CoAg₃ [Pm3̄m] by optB88-vdW -> density of states within about 0.2 eV of the Fermi energy 1.411 states/eV per atom, maximum site-projected spin moment 1.620 Bohr magnetons
α-N [Pa-3] by HSE06+D3 (remark: doubtful: the pseudopotential, basis or grid may have caused an error) -> lattice parameter a 5.546 Å, D_calc 1.091 g/cm3; vs lab value: a = 5.659 Å (α-N), density 1.03 g/cm³ (cubic, 20 K)
Ga₃AlN₂As₂ [Pm], under biaxial strain of +2% in the (001) plane by DFT-r2SCAN -> volume per atom 16.7 Å³/atom
Nb₆PdGa [P3] by SCAN+rVV10 -> calculated band gap E_g 0.00 eV